With r2SCAN+rVV10, we obtain for Tl5AsTe (space group P21/m) an average Bader volume of Tl of 31.6 Å^3, an average Bader volume of As of 28.5 Å^3 and an average Bader volume of Te of 37.9 Å^3.
With r2SCAN+rVV10, we obtain for La6SiAs2S3 (space group C2/m) an average Bader volume of La of 23.0 Å^3, an average Bader volume of Si of 34.8 Å^3, an average Bader volume of As of 34.2 Å^3 and an average Bader volume of S of 30.0 Å^3.
Calculations on SrPdO3 (space group Pnma) with DFT (r2SCAN) yield an average Bader volume of Sr of 15.1 Å^3, an average Bader volume of Pd of 11.1 Å^3 and an average Bader volume of O of 11.9 Å^3.
With DFT (r2SCAN), we obtain for Cs5AgO (space group C2/c) an average Bader volume of Cs of 65.5 Å^3, an average Bader volume of Ag of 66.9 Å^3 and an average Bader volume of O of 21.2 Å^3.
With DFT (r2SCAN), we obtain for Y4Ti2Nb2O15 (space group Imm2) an average Bader volume of Y of 11.9 Å^3, an average Bader volume of Ti of 7.0 Å^3, an average Bader volume of Nb of 8.8 Å^3 and an average Bader volume of O of 12.4 Å^3.
Calculations on PbCd(SeO4)2 (space group R-3) with DFT (r2SCAN) yield an average Bader volume of Pb of 21.2 Å^3, an average Bader volume of Cd of 14.3 Å^3, an average Bader volume of Se of 8.1 Å^3 and an average Bader volume of O of 14.3 Å^3.
With DFT (r2SCAN), we obtain for Ta5Nb4W (space group P4/mmm) an average Bader volume of Ta of 17.9 Å^3, an average Bader volume of Nb of 17.1 Å^3 and an average Bader volume of W of 19.6 Å^3.
Calculations on TlMnICl2 (space group P21/m) with r2SCAN+U+rVV10 yield an average Bader volume of Tl of 32.9 Å^3, an average Bader volume of Mn of 13.3 Å^3, an average Bader volume of I of 50.1 Å^3 and an average Bader volume of Cl of 30.2 Å^3.
With DFT (r2SCAN), we obtain for Hf4Zn2Al5 (space group P2/m) an average Bader volume of Hf of 16.8 Å^3, an average Bader volume of Zn of 18.2 Å^3 and an average Bader volume of Al of 18.3 Å^3.
With r2SCAN+U, we obtain for Ra2YbPuO6 (space group Fm-3m) an average Bader volume of Ra of 26.5 Å^3, an average Bader volume of Yb of 11.9 Å^3, an average Bader volume of Pu of 14.2 Å^3 and an average Bader volume of O of 14.4 Å^3.
With DFT (r2SCAN), we obtain for RbLiZn3O4 (space group Cm) an average Bader volume of Rb of 20.9 Å^3, an average Bader volume of Li of 3.1 Å^3, an average Bader volume of Zn of 10.8 Å^3 and an average Bader volume of O of 14.3 Å^3.
Calculations on Mg4Pd2In5 (space group P2/m) with DFT (r2SCAN) yield an average Bader volume of Mg of 6.6 Å^3, an average Bader volume of Pd of 27.6 Å^3 and an average Bader volume of In of 29.7 Å^3.